Calculated properties

According to HSE06 hybrid DFT, AgThNb$_2$O$_3$N$_3$ [R3] has a volume of 12.9 Å³/atom.
At the r2SCAN meta-GGA level, LiCd$_4$AlAs$_4$ [P-42m] shows a volume of 23.3 Å³/atom.
At the r2SCAN meta-GGA level, Cs$_2$NaAs$_3$O$_9$ [P2$_1$3] shows an electronic permittivity by r2SCAN of 2.51.
At the Boltzmann equation in r2SCAN level, Mg$_3$IrO$_6$ [R-3] shows a share of the lattice thermal conductivity that is tunnelling between modes at 300 K by the Boltzmann equation in r2SCAN of 11.26 % and a mean width of the phonons, as a share of their frequency, at 300 K by the Boltzmann equation in r2SCAN of 2.49 %.
At the HSE06 hybrid DFT level, ScAlN2 [Pna21] shows a calculated band gap of 4.31 eV.
According to HSE06 hybrid DFT, Cd$_2$In$_6$Sn$_2$AsP$_9$ [C2] has a calculated least direct gap of 1.19 eV.
According to phonons alone in r2SCAN, at 300 K, dinickel boride (Ni$_2$B) [Fm-3m] (spin-orbit: if heavy) has a phonon-limited resistivity at 300 K in r2SCAN, with any correction for spin-orbit coupling of 5.69 μΩ cm and a mean free path of electrons at 300 K in r2SCAN, with any correction for spin-orbit coupling of 17.1 nm.
According to r2SCAN meta-GGA, Sc$_6$Ir$_{12}$Ga$_2$Al$_3$Sn [P4/mmm] has a formation energy of -0.94 eV/atom.
At the r2SCAN meta-GGA level, SrPd$_2$Zn$_2$ [I4/mmm] shows a bulk modulus of 79 GPa.
At the r2SCANh level, CuScS$_2$ [P3m1] shows a formation energy of -1.55 eV/atom.
At the r2SCAN meta-GGA level, TlAsO$_3$ [P2$_1$/c] shows a bulk modulus of 24 GPa.
According to Ziman's formula (on r2SCAN's electron-phonon coupling, with PBEsol's spin-orbit correction), LuZrPd$_6$ [Fm-3m] (spin-orbit: if heavy) has a rise of the phonon-limited resistivity with temperature at 300 K in r2SCAN, with any correction for spin-orbit coupling of 0.358 % per K.
According to r2SCAN+U, nickel bromate (Ni(BrO$_3$)$_2$) [P3] (remark: the magnetic order is undecided) has a largest atomic moment of 1.72 μB, a magnetisation of 0.19 T and a lead of parallel spins over the best other order of 0.0 meV per magnetic atom.
At the r2SCAN meta-GGA level, NaY2Mg2AsS4 [C2/m] shows a magnetic moment of 0.00 μB/atom.
At the r2SCAN+rVV10 level, ThRhSn [P-62m] shows a shear modulus of 55 GPa and a Young's modulus of 146 GPa.
According to r2SCAN meta-GGA, Rb$_2$UWSb$_2$O$_{12}$ [Pmc2$_1$] (temperature: 300) has a lattice thermal conductivity along c at 300 K by the Boltzmann equation in r2SCAN of 1.02 W/(m K).
According to r2SCAN meta-GGA, Sc$_3$TiN$_4$ [Pm-3m] has a volume of 10.8 Å³/atom.
At the r2SCAN meta-GGA level, Fe$_2$CoP$_6$ [P2/m] (remark: the magnetic order is undecided) shows a largest atomic moment of 0.77 μB, a magnetisation of 0.06 T, a size of the spin polarisation at Fermi level of 34 % and a lead of parallel spins over the best other order of -6.7 meV per magnetic atom.
At the Meep, on r2SCAN+U with the gap of HSE06 level, NbVO$_5$ [C2] shows a wire-grid extinction ratio at 248 nm of 38.6 dB and a wire-grid transmittance at 248 nm of 42 %.
According to r2SCAN+rVV10, CsErO$_2$ [Pbca] has a shear modulus of 17 GPa and a Young's modulus of 45 GPa.
According to r2SCAN meta-GGA, Rb$_2$Si$_4$O$_9$ [P-1] has a volume of 17.2 Å³/atom.
According to r2SCAN meta-GGA, NaBa2La2AsS4 [C2/m] has a shear modulus of 27 GPa and a Young's modulus of 67 GPa.
At the HSE06 hybrid DFT level, LaCoTeO$_6$ [P312] shows a calculated least direct gap of 4.51 eV.
According to r2SCAN+rVV10, the (21-31) surface of Hf3Te4 [P63/m] has a surface energy of 0.83 J/m2.